AlN, Be_Al-Mg_Al, charge 0, spin 1, about C1 symmetry, nucleus: Al with 4 N at 1.87 to 1.90 Å, 1.89 Å from the atom with the most spin; hybrid DFT (HSE06) (remark: the isotropic part lacks core polarization); principal ²⁷Al hyperfine value (smallest in size): -12.7 MHz; principal ²⁷Al hyperfine value (middle in size): -14.2 MHz; principal ²⁷Al hyperfine value (largest in size): -14.5 MHz